Relaxed structures from a DFT study of Hf on Zn's site near the interface of amorphous HfO2 on amorphous InGaZn4O7

They can include metastable forms and reference structures, such as a clean host or a free molecule. Learned potentials proposed many of the starting structures, and made any amorphous part.

A periodic cell (Ga11Hf41In11O157Zn43, charge +2), relaxed in r2SCAN:
263
Lattice="11 0 0 0 11 0 0 0 26.5684" pbc="T T T"
O 4.438 8.622 0.067
O 2.994 6.472 0.612
O 10.976 7.134 0.556
In 1.486 2.56 0.855
O 6.8 8.996 0.897
O 9.733 9.509 0.897
Zn 0.143 10.83 1.04
Zn 7.333 7.126 1.096
O 6.177 5.564 1.3
Zn 2.885 8.394 1.339
O 1.905 10.011 1.278
O 5.177 0 1.506
Zn 5.868 1.828 1.47
O 1.323 4.522 1.484
In 8.001 10.545 1.578
Zn 4.405 5.97 1.945
O 10.845 1.606 2.01
Zn 3.321 0.079 2.125
Zn 10.168 7.926 2.191
O 7.768 1.476 2.283
O 2.603 1.865 2.494
Zn 5.556 9.191 2.463
O 5.319 3.301 2.576
O 8.865 4.138 2.655
Zn 6.89 4.368 2.69
Ga 9.275 2.377 2.757
O 8.409 7.261 2.772
O 4.263 7.835 2.774
Zn 1.447 5.204 3.251
O 3.425 5.481 3.638
O 7.043 9.984 3.582
Zn 0.947 1.854 3.72
O 0.073 6.514 3.672
In 3.691 3.232 3.778
O 10.234 9.172 3.937
O 3.945 10.553 3.988
In 9.009 5.699 4.105
Zn 5.736 0.196 4.423
Zn 8.166 8.648 4.387
O 9.909 1.871 4.498
O 1.679 3.545 4.463
Ga 3.692 7.171 4.463
O 7.047 4.871 4.619
O 2.171 8.333 4.554
Zn 10.079 10.935 4.733
Ga 0.379 7.949 4.801
O 4.989 2.049 5.045
O 1.232 0.305 5.078
Ga 2.686 10.03 5.159
Zn 6.317 3.361 5.479
O 8.208 7.198 5.652
O 4.995 7.423 5.717
O 9.974 4.926 5.849
Zn 0.963 4.653 5.966
Zn 9.486 3.035 6.092
Zn 6.46 6.148 6.056
O 8.902 10.454 6.196
O 5.944 10.826 6.421
O 2.2 6.017 6.518
Ga 1.153 1.327 6.641
O 0.029 7.941 6.599
Zn 4.634 1.308 6.796
O 7.703 2.405 6.767
O 5.314 4.529 6.885
Zn 5.226 8.975 6.883
O 3.178 9.504 6.888
Ga 7.616 0.486 6.978
O 0.36 2.929 6.95
In 9.409 6.555 7.274
O 2.814 1.18 7.423
Zn 10.119 9.523 7.423
Zn 3.677 5.3 7.507
Zn 1.899 7.575 7.684
O 0.27 0.126 7.761
O 7.597 5.525 7.981
In 6.567 3.643 8.411
Ga 2.544 10.445 8.449
O 5.194 2.042 8.539
O 6.23 8.376 8.468
Zn 0.627 3.864 8.716
O 10.668 5.557 8.663
O 7.626 0.215 8.798
O 9.387 8.324 8.839
O 2.563 4.126 8.994
O 3.592 6.898 8.982
O 1.511 8.959 9.029
Zn 3.273 2.317 9.198
Ga 0.175 0.886 9.449
In 6.572 6.481 9.529
O 4.156 10.378 9.479
Zn 5.745 0.504 9.57
O 10.628 2.571 9.779
Zn 4.525 8.473 9.779
O 1.972 0.757 9.863
In 7.686 9.298 9.876
O 5.355 4.807 10.03
Ga 10.057 5.917 10.301
O 7.328 3.022 10.418
In 10.939 8.926 10.441
O 9.98 10.887 10.379
Zn 8.214 1.27 10.484
In 3.333 5.452 10.483
O 8.291 6.066 10.843
O 6.215 7.943 10.995
O 3.937 2.13 11.111
O 0.302 6.96 11.229
O 6.79 10.942 11.185
Zn 5.539 3.274 11.345
In 3.275 10.986 11.468
Zn 8.28 4.22 11.608
O 10.292 4.512 11.608
O 8.978 8.846 11.562
Zn 10.67 2.549 11.715
O 3.983 9.019 11.79
O 1.355 9.884 11.959
O 2.082 4.602 12.164
Zn 2.589 2.685 12.345
O 3.885 6.445 12.273
Zn 2.332 8.214 12.299
Zn 9.354 10.618 12.293
O 9.05 1.575 12.384
Zn 8.234 7.346 12.478
Ga 5.154 7.773 12.594
Hf 0.452 5.617 12.896
O 0.938 1.809 12.95
Zn 6.318 10.955 13.063
O 5.185 3.883 13.193
O 4.351 0.467 13.333
O 6.596 6.959 13.481
O 8.241 4.163 13.557
Zn 3.567 5.005 13.63
O 1.484 7.232 13.686
Zn 0.988 10.818 13.712
O 9.701 6.627 13.775
O 10.14 9.982 13.944
O 6.719 1.699 14.023
Ga 8.426 2.351 14
Zn 6.492 5.022 13.992
O 2.946 2.873 14.301
O 7.11 9.606 14.28
Zn 10.774 8.184 14.398
O 0.025 4.424 14.507
O 4.547 8.255 14.554
Hf 4.874 2.242 14.712
O 2.199 9.65 14.87
Zn 4.094 10.238 14.853
Hf 0.992 2.602 14.986
O 9.726 1.924 15.264
Hf 9.253 5.252 15.351
O 3.053 5.669 15.384
Hf 8.732 10.152 15.449
Hf 2.628 7.656 15.465
Hf 6.504 7.824 15.51
O 1.094 0.761 15.555
O 7.283 5.886 15.633
O 5.09 3.77 16.026
O 4.781 0.716 16.087
O 0.701 7.757 16.122
O 8.502 8.247 16.063
O 8.187 3.756 16.221
O 7.684 0.531 16.464
O 10.346 9.871 16.627
O 1.79 3.297 16.723
O 5.333 6.646 16.919
Hf 1.389 10.268 16.908
O 5.934 9.152 16.974
Hf 3.354 4.62 17.136
O 9.81 5.97 17.099
O 2.992 8.82 17.132
Hf 8.829 2.1 17.271
Hf 6.633 4.723 17.399
Hf 10.243 7.933 17.555
Hf 5.934 0.116 17.675
O 2.029 0.713 18.072
O 10.277 3.494 18.104
O 2.967 6.279 18.24
Hf 4.521 7.961 18.198
O 10.272 0.976 18.253
O 7.318 2.938 18.353
Hf 0.958 2.301 18.516
O 4.905 4.324 18.474
O 7.699 5.853 18.72
O 0.526 9.287 18.657
O 7.589 0.376 18.948
O 8.828 8.688 18.879
O 4.795 9.936 18.945
O 2.359 3.847 19.118
O 5.161 1.536 19.189
Hf 9.585 5.121 19.199
O 0.214 6.725 19.175
Hf 9.402 10.628 19.589
O 5.676 7.449 19.81
Hf 4.235 3.273 20.081
Hf 1.839 5.691 20.061
Hf 7.261 2.052 20.348
Hf 7.711 7.727 20.28
O 8.684 3.695 20.43
O 0.696 2.038 20.508
Hf 1.188 8.888 20.468
Hf 4.429 0.033 20.553
O 2.793 7.582 20.566
O 2.468 10.399 20.615
O 10.993 4.688 20.735
O 9.049 1.185 20.812
O 9.016 6.436 20.923
O 10.923 10.409 21.049
O 5.931 3.478 21.091
O 3.407 1.73 21.188
O 3.546 4.974 21.168
O 8.4 9.553 21.247
O 6.233 0.551 21.405
Hf 10.082 2.788 21.577
Hf 4.737 7.42 21.669
Hf 1.644 0.812 21.896
O 4.769 9.483 21.861
O 0.005 8.002 22.04
O 6.763 8.014 22.137
O 1.433 5.956 22.295
Hf 10.226 5.936 22.49
O 7.849 2.555 22.646
O 5.763 5.917 22.604
Hf 6.654 10.065 22.704
O 10.864 1.185 22.948
O 1.722 3.188 22.9
Hf 9.967 9.899 22.874
Hf 6.562 4.107 22.98
O 1.613 9.738 23.016
Hf 2.927 4.638 23.116
O 10.325 3.986 23.214
O 3.605 7.363 23.346
O 8.294 5.515 23.427
Hf 1.568 7.711 23.48
O 8.341 10.918 23.529
O 4.633 3.507 23.615
O 2.402 0.988 23.824
O 8.896 8.288 23.764
Hf 7.154 7.113 24.089
O 5.764 0.62 24.206
Hf 0.546 2.478 24.519
O 10.972 6.739 24.475
O 6.119 8.927 24.473
Hf 7.778 1.524 24.641
O 2.461 5.708 24.799
O 10.797 9.724 24.783
Hf 4.098 1.911 24.863
Zn 9.162 4.164 24.913
O 7.215 3.599 24.962
O 9.565 2.119 25.105
Hf 1.879 10.44 25.076
O 5.645 6.119 25.215
O 2.156 8.406 25.3
Hf 3.954 7.153 25.434
O 2.424 2.96 25.572
Hf 9.876 8.129 25.662
O 3.716 0.058 25.769
O 0.009 4.127 25.751
O 8.208 7.04 25.905
Hf 5.604 10.205 26.04
O 0.839 0.933 26.055
O 7.336 0.382 26.282
Zn 5.949 4.415 26.262
O 5.152 2.619 26.379
Hf 1.123 5.67 26.398

A periodic cell (Ga11Hf41In11O157Zn43, charge +1, net moment 1 μB), relaxed in r2SCAN:
263
Lattice="11 0 0 0 11 0 0 0 26.5684" pbc="T T T"
O 4.435 8.617 0.056
O 2.993 6.463 0.61
O 10.969 7.13 0.551
In 1.48 2.561 0.861
O 6.79 8.993 0.9
O 9.729 9.505 0.89
Zn 0.13 10.833 1.048
Zn 7.332 7.126 1.104
O 1.913 10.015 1.195
O 6.174 5.564 1.291
Zn 2.893 8.392 1.349
Zn 5.861 1.825 1.478
O 1.312 4.524 1.48
O 5.173 10.996 1.496
In 7.997 10.537 1.59
O 10.837 1.604 2.005
Zn 4.405 5.958 1.953
Zn 3.315 0.076 2.112
Zn 10.162 7.921 2.195
O 7.761 1.477 2.272
O 2.598 1.857 2.489
Zn 5.551 9.184 2.481
O 5.299 3.312 2.551
O 8.859 4.139 2.643
Zn 6.881 4.363 2.689
Ga 9.267 2.378 2.76
O 8.402 7.266 2.77
O 4.251 7.827 2.772
Zn 1.436 5.201 3.252
O 3.418 5.473 3.63
O 7.037 9.985 3.58
Zn 0.94 1.853 3.723
O 0.066 6.521 3.655
In 3.689 3.228 3.785
O 10.236 9.176 3.922
O 3.941 10.547 3.969
In 9.001 5.701 4.102
Zn 5.731 0.201 4.424
Zn 8.171 8.672 4.419
O 9.906 1.871 4.495
O 1.67 3.546 4.45
Ga 3.673 7.154 4.476
O 2.166 8.338 4.528
O 7.041 4.869 4.608
Zn 10.083 10.935 4.737
Ga 0.377 7.951 4.792
O 4.994 2.049 5.036
O 1.229 0.3 5.07
Ga 2.687 10.027 5.153
Zn 6.33 3.357 5.49
O 8.21 7.195 5.649
O 5.002 7.424 5.698
O 9.982 4.93 5.84
Zn 0.974 4.662 5.962
Zn 9.494 3.04 6.096
Zn 6.461 6.145 6.056
O 8.876 10.409 6.163
O 5.935 10.822 6.416
O 2.229 6.036 6.472
Ga 1.15 1.328 6.635
O 0.036 7.942 6.592
Zn 4.638 1.317 6.795
O 7.712 2.393 6.756
O 0.373 2.94 6.943
O 5.321 4.529 6.885
Zn 5.231 8.967 6.873
O 3.173 9.483 6.88
Ga 7.618 0.474 6.963
In 9.418 6.552 7.271
O 2.813 1.158 7.411
Zn 10.117 9.52 7.415
Zn 3.677 5.297 7.5
O 0.215 0.155 7.739
Zn 1.923 7.593 7.662
O 7.613 5.52 7.976
In 6.58 3.636 8.41
Ga 2.564 10.444 8.444
O 5.188 2.044 8.541
O 6.231 8.373 8.464
Zn 0.631 3.867 8.71
O 10.688 5.567 8.664
O 7.63 0.212 8.787
O 9.396 8.328 8.842
O 2.569 4.129 8.982
O 3.578 6.908 8.973
O 1.503 8.979 9.012
Zn 3.271 2.318 9.198
Ga 0.171 0.893 9.435
In 6.581 6.476 9.521
O 4.164 10.376 9.482
Zn 5.754 0.505 9.567
O 10.628 2.579 9.78
Zn 4.536 8.47 9.767
O 1.969 0.76 9.85
In 7.69 9.297 9.869
O 5.357 4.81 10.039
Ga 10.07 5.926 10.3
O 7.332 3.02 10.429
In 10.94 8.936 10.433
O 9.981 10.902 10.385
Zn 8.227 1.274 10.467
In 3.335 5.455 10.475
O 8.303 6.072 10.847
O 6.218 7.94 10.994
O 3.932 2.13 11.118
O 0.316 6.967 11.239
O 6.804 10.947 11.186
Zn 5.537 3.274 11.344
In 3.275 10.988 11.465
Zn 8.286 4.225 11.606
O 10.298 4.519 11.616
O 8.984 8.851 11.567
Zn 10.673 2.549 11.711
O 3.986 9.026 11.8
O 1.357 9.883 11.962
O 2.081 4.603 12.19
O 3.876 6.454 12.281
Zn 2.326 8.194 12.261
Zn 9.348 10.624 12.291
O 9.056 1.582 12.393
Zn 2.587 2.686 12.35
Zn 8.232 7.348 12.469
Ga 5.156 7.775 12.584
Hf 0.454 5.621 12.9
O 0.933 1.814 12.963
Zn 6.323 10.963 13.057
O 5.185 3.883 13.206
O 4.362 0.477 13.346
O 6.593 6.968 13.485
O 8.247 4.173 13.566
Zn 3.568 5.008 13.634
O 1.482 7.246 13.692
Zn 0.991 10.822 13.707
O 9.699 6.633 13.784
O 6.727 1.7 14.042
Ga 8.43 2.357 13.996
Zn 6.496 5.031 13.983
O 10.137 9.994 13.952
O 2.946 2.869 14.313
O 7.098 9.611 14.296
Zn 10.773 8.194 14.386
O 0.025 4.432 14.521
O 4.543 8.258 14.572
Hf 4.877 2.242 14.714
O 2.203 9.67 14.883
Zn 4.101 10.244 14.853
Hf 0.99 2.607 14.989
O 9.722 1.941 15.275
Hf 9.252 5.259 15.351
O 3.051 5.676 15.394
Hf 8.726 10.156 15.45
Hf 2.63 7.666 15.453
Hf 6.501 7.828 15.513
O 1.077 0.769 15.567
O 7.279 5.891 15.636
O 5.085 3.77 16.04
O 4.784 0.721 16.1
O 0.698 7.787 16.125
O 8.5 8.251 16.068
O 8.186 3.77 16.237
O 7.685 0.533 16.478
O 10.331 9.885 16.642
O 1.792 3.298 16.731
O 5.335 6.641 16.931
Hf 1.38 10.267 16.903
O 5.933 9.15 16.984
Hf 3.356 4.618 17.138
O 9.813 5.976 17.103
O 2.984 8.81 17.14
Hf 8.831 2.108 17.27
Hf 6.629 4.726 17.402
Hf 10.238 7.939 17.553
Hf 5.933 0.114 17.682
O 2.026 0.706 18.076
O 10.282 3.499 18.106
Hf 4.515 7.959 18.201
O 10.267 0.984 18.263
O 2.97 6.271 18.256
O 7.314 2.931 18.358
Hf 0.959 2.297 18.518
O 4.905 4.323 18.485
O 7.7 5.853 18.727
O 0.514 9.294 18.662
O 8.824 8.685 18.883
O 7.582 0.364 18.964
O 4.788 9.934 18.95
O 2.36 3.839 19.127
O 5.155 1.532 19.195
Hf 9.588 5.123 19.2
O 0.218 6.731 19.182
Hf 9.402 10.625 19.59
O 5.675 7.449 19.813
Hf 4.234 3.267 20.086
Hf 1.842 5.688 20.063
Hf 7.71 7.723 20.283
Hf 7.263 2.049 20.352
O 8.688 3.693 20.428
O 0.702 2.032 20.511
Hf 1.183 8.882 20.466
Hf 4.426 0.028 20.559
O 2.794 7.583 20.571
O 2.466 10.393 20.619
O 10.997 4.685 20.732
O 9.051 1.183 20.814
O 9.018 6.434 20.926
O 5.93 3.474 21.094
O 10.924 10.406 21.054
O 3.408 1.723 21.201
O 3.547 4.973 21.171
O 8.402 9.55 21.25
O 6.232 0.548 21.408
Hf 10.087 2.786 21.575
Hf 4.737 7.418 21.671
Hf 1.643 0.801 21.906
O 4.768 9.481 21.867
O 0.005 8.002 22.039
O 6.762 8.013 22.138
O 1.433 5.953 22.295
Hf 10.227 5.935 22.494
O 7.847 2.554 22.644
O 5.766 5.913 22.596
Hf 6.657 10.064 22.708
O 10.861 1.184 22.946
O 1.724 3.184 22.903
Hf 9.969 9.896 22.878
Hf 6.563 4.105 22.983
O 1.616 9.736 23.026
Hf 2.926 4.635 23.118
O 10.325 3.985 23.209
O 3.605 7.356 23.347
O 8.294 5.514 23.428
Hf 1.569 7.711 23.48
O 8.344 10.92 23.528
O 4.634 3.506 23.614
O 2.383 0.984 23.841
O 8.896 8.287 23.763
Hf 7.154 7.112 24.091
O 5.77 0.616 24.2
Hf 0.55 2.467 24.522
O 10.968 6.737 24.468
O 6.126 8.925 24.472
Hf 7.775 1.52 24.647
O 2.458 5.699 24.797
O 10.796 9.722 24.786
Hf 4.096 1.907 24.861
Zn 9.167 4.159 24.912
O 7.219 3.598 24.963
O 9.565 2.117 25.101
Hf 1.88 10.43 25.111
O 5.644 6.11 25.205
O 2.149 8.389 25.302
Hf 3.951 7.142 25.438
O 2.429 2.955 25.578
O 0.012 4.123 25.744
Hf 9.872 8.129 25.666
O 3.726 0.055 25.76
O 8.203 7.042 25.905
Hf 5.609 10.2 26.045
O 0.83 0.936 26.057
O 7.347 0.368 26.278
Zn 5.953 4.409 26.267
O 5.165 2.606 26.366
Hf 1.121 5.67 26.4

A periodic cell (Ga11Hf41In11O157Zn43, charge +2), relaxed in HSE06:
263
Lattice="11 0 0 0 11 0 0 0 26.5684" pbc="T T T"
O 4.44 8.621 0.038
O 10.976 7.134 0.544
O 2.989 6.477 0.587
In 1.5 2.559 0.847
O 6.799 8.993 0.888
O 9.734 9.512 0.899
Zn 0.152 10.834 1.032
Zn 7.335 7.118 1.084
O 6.166 5.561 1.296
Zn 2.883 8.404 1.299
O 1.902 10.016 1.312
Zn 5.879 1.821 1.451
O 1.33 4.52 1.459
O 5.17 10.998 1.487
In 7.998 10.537 1.552
Zn 4.397 5.994 1.93
O 10.864 1.619 1.999
Zn 3.321 0.089 2.136
Zn 10.175 7.919 2.19
O 7.796 1.457 2.252
Zn 5.558 9.208 2.449
O 2.61 1.881 2.483
O 5.335 3.273 2.588
Ga 9.286 2.369 2.74
O 8.863 4.125 2.664
Zn 6.884 4.37 2.69
O 8.421 7.237 2.766
O 4.253 7.855 2.753
Zn 1.459 5.202 3.227
O 3.435 5.495 3.631
O 7.048 9.978 3.575
Zn 0.955 1.861 3.718
O 0.08 6.505 3.682
In 3.702 3.231 3.766
O 10.236 9.161 3.952
O 3.946 10.554 3.994
In 9.013 5.681 4.103
Zn 5.736 0.182 4.443
O 1.699 3.553 4.447
Ga 3.703 7.195 4.434
Zn 8.171 8.618 4.352
O 9.916 1.865 4.479
O 7.049 4.863 4.614
O 2.172 8.33 4.589
Zn 10.081 10.93 4.745
Ga 0.379 7.937 4.811
O 1.245 0.317 5.089
O 4.975 2.07 5.06
Ga 2.689 10.034 5.166
Zn 6.316 3.366 5.506
O 8.207 7.18 5.65
O 4.997 7.443 5.692
O 9.967 4.915 5.842
Zn 0.959 4.63 5.957
Zn 6.447 6.155 6.021
Zn 9.493 3.018 6.083
O 8.93 10.49 6.23
O 5.961 10.838 6.428
O 2.174 5.976 6.577
O 0.007 7.919 6.602
Ga 1.165 1.319 6.66
Zn 4.633 1.309 6.806
O 7.708 2.407 6.781
O 5.338 4.557 6.912
Zn 5.225 8.977 6.892
O 3.207 9.554 6.888
Ga 7.624 0.496 6.998
O 0.362 2.915 6.952
In 9.402 6.53 7.267
O 2.818 1.194 7.448
Zn 10.122 9.512 7.437
Zn 3.679 5.291 7.538
Zn 1.839 7.511 7.738
O 0.305 0.109 7.779
O 7.628 5.507 8.031
In 6.575 3.648 8.426
O 5.212 2.047 8.547
O 6.23 8.363 8.482
Ga 2.544 10.433 8.456
Zn 0.632 3.867 8.721
O 10.671 5.566 8.666
O 7.627 0.2 8.811
O 9.384 8.32 8.854
O 2.571 4.116 9.032
O 3.578 6.886 9.016
O 1.502 8.946 9.031
Zn 3.283 2.305 9.213
Ga 0.195 0.873 9.462
In 6.586 6.476 9.539
O 4.156 10.365 9.491
Zn 5.745 0.489 9.565
O 10.66 2.556 9.786
Zn 4.529 8.461 9.79
O 1.985 0.731 9.879
In 7.686 9.289 9.882
O 5.364 4.813 10.041
Ga 10.055 5.929 10.298
O 7.327 3.021 10.427
In 10.935 8.927 10.444
O 9.999 10.881 10.389
Zn 8.202 1.264 10.498
In 3.348 5.441 10.501
O 8.297 6.069 10.854
O 6.213 7.928 10.997
O 3.936 2.112 11.126
O 0.293 6.968 11.232
O 6.795 10.932 11.189
Zn 5.534 3.266 11.349
In 3.282 10.971 11.472
Zn 8.294 4.222 11.603
O 10.301 4.516 11.597
O 8.975 8.848 11.558
Zn 10.669 2.547 11.72
O 3.988 9.015 11.804
O 1.36 9.883 11.965
O 2.083 4.608 12.172
O 3.882 6.442 12.281
Zn 2.329 8.214 12.299
Zn 9.362 10.611 12.298
O 9.051 1.573 12.389
Zn 2.593 2.691 12.358
Zn 8.237 7.346 12.48
Ga 5.152 7.762 12.594
Hf 0.447 5.621 12.894
O 0.941 1.815 12.959
Zn 6.316 10.963 13.069
O 5.184 3.885 13.201
O 4.349 0.465 13.338
O 6.593 6.967 13.487
O 8.243 4.163 13.556
Zn 3.56 5.002 13.644
O 1.481 7.231 13.689
Zn 0.985 10.819 13.719
O 9.706 6.623 13.779
O 6.72 1.706 14.028
Ga 8.424 2.353 13.997
Zn 6.499 5.024 13.994
O 10.132 9.982 13.96
O 2.946 2.873 14.313
O 7.113 9.614 14.295
Zn 10.77 8.181 14.406
O 0.026 4.428 14.502
O 4.546 8.254 14.561
Hf 4.874 2.247 14.714
O 2.199 9.657 14.879
Zn 4.095 10.24 14.861
Hf 0.985 2.601 14.987
O 9.721 1.959 15.268
Hf 9.251 5.246 15.351
O 3.048 5.678 15.398
Hf 2.628 7.663 15.459
Hf 6.508 7.83 15.51
Hf 8.731 10.149 15.467
O 1.076 0.763 15.559
O 7.285 5.892 15.631
O 5.083 3.776 16.029
O 4.787 0.724 16.088
O 0.704 7.78 16.127
O 8.505 8.248 16.065
O 8.172 3.769 16.228
O 7.69 0.538 16.475
O 1.78 3.296 16.724
O 10.338 9.873 16.651
O 5.349 6.653 16.925
Hf 1.382 10.261 16.905
O 5.937 9.158 16.976
Hf 3.344 4.618 17.14
O 9.811 5.973 17.091
O 3 8.815 17.125
Hf 8.825 2.118 17.272
Hf 6.626 4.734 17.398
Hf 10.25 7.928 17.563
Hf 5.934 0.123 17.676
O 2.01 0.71 18.067
O 10.274 3.498 18.094
O 2.971 6.278 18.25
Hf 4.532 7.972 18.189
O 10.255 0.987 18.263
O 7.313 2.942 18.353
Hf 0.949 2.3 18.509
O 4.899 4.325 18.469
O 7.701 5.861 18.72
O 0.551 9.263 18.655
O 8.838 8.69 18.886
O 4.793 9.944 18.941
O 7.576 0.377 18.958
O 2.358 3.847 19.106
O 5.159 1.538 19.19
Hf 9.581 5.119 19.196
O 0.205 6.704 19.165
Hf 9.385 10.636 19.592
O 5.674 7.461 19.81
Hf 4.231 3.277 20.075
Hf 1.837 5.696 20.051
Hf 7.254 2.058 20.348
Hf 7.712 7.723 20.274
O 8.684 3.69 20.423
O 0.688 2.046 20.503
Hf 1.195 8.907 20.477
Hf 4.431 0.041 20.55
O 2.78 7.58 20.579
O 2.471 10.413 20.624
O 10.985 4.689 20.732
O 9.038 1.187 20.816
O 9.016 6.433 20.915
O 10.913 10.411 21.04
O 5.924 3.483 21.085
O 3.405 1.736 21.174
O 3.525 4.957 21.165
O 8.394 9.555 21.246
O 6.226 0.555 21.405
Hf 10.075 2.786 21.572
Hf 4.739 7.434 21.667
Hf 1.641 0.831 21.888
O 4.777 9.488 21.854
O 0.005 8 22.033
O 6.764 8.013 22.129
O 1.424 5.951 22.291
Hf 10.226 5.931 22.474
O 7.834 2.56 22.639
O 5.755 5.925 22.598
Hf 6.661 10.063 22.692
O 10.865 1.186 22.945
O 1.708 3.174 22.896
Hf 9.968 9.898 22.87
Hf 6.551 4.115 22.971
O 1.591 9.737 23
Hf 2.908 4.628 23.106
O 10.315 3.987 23.202
O 3.597 7.369 23.335
O 8.287 5.521 23.415
Hf 1.561 7.706 23.47
O 8.341 10.92 23.522
O 4.619 3.514 23.609
O 2.418 0.981 23.802
O 8.895 8.299 23.764
Hf 7.158 7.12 24.083
O 5.764 0.629 24.205
Hf 0.531 2.481 24.519
O 10.97 6.745 24.466
O 6.125 8.935 24.456
Hf 7.769 1.525 24.626
O 2.454 5.715 24.781
O 10.8 9.721 24.777
Hf 4.096 1.91 24.855
O 7.203 3.6 24.945
Zn 9.151 4.166 24.897
Hf 1.876 10.445 25.044
O 9.553 2.129 25.098
O 5.646 6.13 25.206
O 2.159 8.416 25.279
Hf 3.95 7.155 25.413
O 2.414 2.956 25.561
O 3.711 0.057 25.75
O 0.003 4.134 25.735
Hf 9.877 8.132 25.655
O 8.215 7.04 25.895
O 0.843 0.934 26.039
Hf 5.6 10.208 26.028
Zn 5.941 4.42 26.248
O 7.331 0.38 26.268
O 5.144 2.624 26.369
Hf 1.118 5.67 26.381
